Simulation summary

rev-vdW-DF2 gives the band of the O-H stretch of OH bonded to Hf and Ti (one mode per cell) at the reacting site after the step Hf-O-H* + TiCl4 → Hf-O-TiCl3* + HCl (earlier: HfCl4 binds at O-H and loses Cl as HCl, then H2O replaces the grafted group's Cl with OH, releasing HCl (three times)) on α-cristobalite SiO2(101) with 4.9 single silanols per nm² (1.6 nm² cell) (remark: the product may have lower forms) a mean length of the stretching bonds of 0.973 Å.